DFT results

Within PBEsol, the band of the O-H stretch of weakly hydrogen-bonded OH bonded to Si (mixed with the O-H stretch of hydrogen-bonded OH bonded to Si; one mode per cell) at the reacting site before the step O-H* + O-Si(nPr)Cl2* → (O)2Si(nPr)Cl* + HCl (earlier: Si(nPr)Cl3 binds at O-H and loses Cl as HCl) on SiO$_{2}$ (amorphous, surface OH: 4.1 nm⁻²) (1.5 nm² cell) (remark: such values missed their lab check in r2SCAN+rVV10; one small patch, and a learned potential made the glass) is found to have a ν̃_harm of 3540 cm^-1.